DFT results

Calculations on I4/mmm Ba2SnO4(001) on F-43m ZnTe(110) with r2SCAN+rVV10 with HSE06 band edges yield a valence band step from ZnTe to Ba$_2$SnO$_4$ of -2.45 eV and a conduction band step from ZnTe to Ba$_2$SnO$_4$ of -0.0645 eV.
With r2SCAN+rVV10 with HSE06 band edges, we obtain for CaO (100)/Lu$_2$Si$_2$O$_7$ (110) a valence band step from Lu$_2$Si$_2$O$_7$ to CaO of 1.45 eV and a conduction band step from Lu$_2$Si$_2$O$_7$ to CaO of 0.0320 eV.
Calculations on BiOF (001)/BaSnO$_3$ (100) with r2SCAN+rVV10 with HSE06 band edges yield a valence band step from BaSnO$_3$ to BiOF of -1.25 eV and a conduction band step from BaSnO$_3$ to BiOF of 0.371 eV.
With r2SCAN+rVV10 with HSE06 band edges, we obtain for Ge (110)/BaO (100), lattice match 2 a valence band step from BaO to Ge of 2.02 eV and a conduction band step from BaO to Ge of -0.532 eV.
Calculations on trigonal La$_2$O$_3$ (0001)/Ag$_2$O (100) with r2SCAN+rVV10 with HSE06 band edges yield a valence band step from Ag$_2$O to La$_2$O$_3$ of -0.236 eV and a conduction band step from Ag$_2$O to La$_2$O$_3$ of 4.01 eV.
With r2SCAN+rVV10 with HSE06 band edges, we obtain for InF$_3$ (10$\bar{1}$4)/rhombohedral Al$_2$O$_3$ (11$\bar{2}$3) a valence band step from Al$_2$O$_3$ to InF$_3$ of -3.27 eV and a conduction band step from Al$_2$O$_3$ to InF$_3$ of -5.03 eV.
Calculations on NdB$_3$O$_6$ (10$\bar{1}$)/GaAs (100) with r2SCAN+rVV10 with HSE06 band edges (remark: 4f levels left out) yield a valence band step from GaAs to NdB$_3$O$_6$ of -3.72 eV and a conduction band step from GaAs to NdB$_3$O$_6$ of 2.42 eV.
With r2SCAN+rVV10 with HSE06 band edges, we obtain for NaF (100)/Si (110), lattice match 2 a valence band step from Si to NaF of -4.94 eV and a conduction band step from Si to NaF of 2.78 eV.